Computed values

According to GFN1-xTB (tight binding), PbGe9 (I-4m2) (+1% biaxial strain in the (100) plane, other dimensions held) has an electronic density of states near the Fermi level (within about 0.2 eV) of 0.080 states/eV per atom, a strain energy of 2.293 meV per atom and a ⟨σ∥⟩ (tension positive) of 1.397 GPa.